At the r2SCAN level, CaY₂Cu₆ (P6/mmm, No. 191) shows a product of resistivity and electron mean free path along the least favourable axis of 13.6 ×10⁻¹⁶ Ω m².
At the r2SCAN+U level, Ca₄NiCo₃Si₈O₂₄ (P1, No. 1) shows a valence-band separation E_v1 − E_v2 within the VBM spin channel of 0.05 eV.